Calculated properties

[rev-vdW-DF2] SiH2I2 adsorbed on Si-terminated tetragonal WSi2(112) precovered with 14.5 F per nm², 1.24 nm² cell (remark: this method missed its lab check on clean surfaces; the surface itself rearranges; the layer rearranges into a lower form than its reference; may include a further rebuilding of the surface): adsorption energy (negative values indicate binding) = -0.49 eV, change in adsorption energy relative to the clean surface (positive = weaker binding) = 0.14 eV
[r2SCAN+rVV10] SiMe3(NMe2) adsorbed on GaN(0001), with H on three in four of the top Ga atoms, coverage 0.95 per nm², intact (remark: not checked against measurements; the slab has an unscreened polarization field): E_ads (negative for stable adsorption) = -1.06 eV
[RPBE-D3//r2SCAN+rVV10] Hf(NEtMe)4 adsorbed on hydroxylated β-Ga2O3(010), with 5.8 terminal OH and 5.8 bridging OH per nm², coverage 0.49 per nm², intact (remark: not checked against measurements; at best metastable, as a reacted form is lower in r2SCAN+rVV10): E_ads (negative for stable adsorption) = -1.17 eV
[optB88-vdW//rev-vdW-DF2] cyclo[C(CHCH3)CHCHCHCH] adsorbed on Ir(111) precovered with 3.9 N per nm², 1.03 nm² cell (remark: the same calculation in rev-vdW-DF2 missed its lab check on clean surfaces): adsorption energy (negative values indicate binding) = -2.94 eV, change in adsorption energy relative to the clean surface (positive = weaker binding) = 0.54 eV